First-principles data

compound; symmetry; system; theory; remark; result
ordered HgTe0.5Se0.5; #115; neutral mercury antisite on the selenium site (Hg(Se)), 32-site supercell; DFT (r2SCAN); -; calculated gap between filled and empty levels 0.000 eV
InN; -; neutral missing indium atom (v(In)), 36-site supercell; DFT-PBE; -; calculated gap between filled and empty levels 0.000 eV
ordered GaSe0.75S0.25; #156; silicon atom occupying a gallium lattice site (Si(Ga)) (site 3 of 4), with 25% silicon; PBEsol+D3; -; calculated gap between filled and empty levels 0.000 eV
Cd2HgS2Se; #8; neutral lithium interstitial defect (Li(i)), 36-site supercell; DFT (LDA); -; "calculated gap between filled and empty levels 0.000 eV; calculated widest gap near the Fermi level 0.214 eV"
CdZn2O3; #156; -; DFT-PBEsol; -; calculated gap between filled and empty levels 0.020 eV
ordered In0.5Ga0.5Se; #156; germanium atom occupying a gallium lattice site (Ge(Ga)) (site 4 of 4), with 25% germanium; PBE+D3(BJ); -; calculated gap between filled and empty levels 0.000 eV
ZrSn2S5Se; P3m1; P substituting for Se, 1 in 4; PBE0; -; calculated gap between filled and empty levels 0.000 eV
BInP2; P-4m2; Zn substituting for In, 1 in 8; PBE+D2; -; calculated gap between filled and empty levels 0.000 eV
GaAs; -; mercury atom occupying a gallium lattice site (Hg(Ga)), 1 out of 16; revPBE; -; calculated gap between filled and empty levels 0.000 eV
SrSi2; P4332; -; DFT-PBE; -; calculated gap between filled and empty levels 0.000 eV
InGaAl2Sb4; #38; tin atom occupying a gallium lattice site (Sn(Ga)), 1 out of 4; SCAN; -; calculated gap between filled and empty levels 0.000 eV
TaNb3N4; Pmm2; -; HSEsol; -; calculated gap between filled and empty levels 0.000 eV
SnTi2S6; P-3m1; Bi substituting for S (site 1 of 3), 16.7% Bi; DFT-PBE; -; calculated gap between filled and empty levels 0.000 eV
In4Al2As3Sb3; #1; neutral missing antimony atom (v(Sb)) (next to 4 In), 24-site supercell; DFT-PBE; -; calculated gap between filled and empty levels 0.000 eV
Sc5Al2N7; C2/m; C substituting for N (site 3 of 4), 14.3% C; SCAN; -; calculated gap between filled and empty levels 0.000 eV
ordered Zr0.5Ti0.5S2; #164; neutral missing zirconium atom (v(Zr)), 24-site supercell; hybrid DFT (HSE06); doubtful: the moment doesn't fit the electron count, so bands are partly filled on this k-mesh; "calculated gap between filled and empty levels 0.000 eV; net spin moment of the cell 1 μB; largest spin moment on one atom 0.120 μB"
CdI2-type HfSe2; -; tin atom occupying a hafnium lattice site (Sn(Hf)), 1 out of 9; DFT (LDA); -; calculated gap between filled and empty levels 0.000 eV
LiAlCo4Se8; F-43m; neutral Li-on-Co antisite, 28-atom cell; DFT (LDA); -; calculated gap between filled and empty levels 0.000 eV
Ge7Si5; #8; phosphorus atom occupying a silicon lattice site (P(Si)) (site 1 of 5), with 6.67% phosphorus; DFT (LDA); -; calculated gap between filled and empty levels 0.000 eV
Mg2Hg2Se3Te; P3m1; As substituting for Te, 1 in 4; DFT-PBE; doubtful: the moment doesn't fit the electron count, so bands are partly filled on this k-mesh; calculated gap between filled and empty levels 0.000 eV
HfZr3Si4S4; I4mm; Se substituting for S (next to 5 Zr), 1 in 8; DFT (r2SCAN); -; calculated gap between filled and empty levels 0.000 eV
Y2Sc5N7; #166; -; DFT (LDA); -; calculated gap between filled and empty levels 0.000 eV
Au2Pb; #12; silver atom occupying a gold lattice site (Ag(Au)) (6-fold site), 1-in-24 doping, with +2.4% equibiaxial strain parallel to (110); DFT (r2SCAN); -; calculated gap between filled and empty levels 0.000 eV
In2GaAs3; #156; -; DFT-PBEsol; -; calculated gap between filled and empty levels 0.000 eV